First-principles data

crystal  space group  method  remark  top optical phonon [cm-1]
Co7Mo3W3  R3m, no. 160  MACE-MPA-0 (machine-learned potential)  without LO-TO splitting  299